Computed values

## gaseous PtHMe(cod)⁺, doublet, cation of: (1,5-cyclooctadiene)hydrido(methyl)platinum
ωB97X-D3(BJ) results
Hirshfeld atomic charge of Pt: 0.43 e
charge from Hirshfeld population analysis on the lone H bound to the central Pt: -0.01 e
Hirshfeld charge of the methyl ligand: 0.09 e
HPA charge on 1,5-COD: 0.49 e
Hirshfeld atomic spin population of platinum: 0.44
spin population (Hirshfeld) of the terminal hydrogen attached to the central platinum: -0.01